compound; space group; system; method; remark; result
monoclinic Zn3Cd5S8; Cm, No. 8; -; Stillinger-Weber (force field); without LO-TO splitting; highest Γ-point phonon frequency 439 cm⁻¹
HfTaNbC3; P-3m1; P-3m1 order with 33% unlike pairs; r2SCAN meta-GGA; doubtful: it includes the strain energy of another functional's geometry; energy relative to the P3m1 ordering 3.817 meV per atom
hexagonal Be3PbO4; P-62c, No. 190; -; DFT (PBE); doubtful; cell parameter along the c axis 9.118 Å
hexagonal CrErSi3; P63/mmc, No. 194; -; DFT (PBE); -; V/N 16.3 Å³ per atom